Simulation summary

Q: What does M05 give for Sr2Ca2IBr7 [Cm]?
A: The computed band gap is 6.37 eV.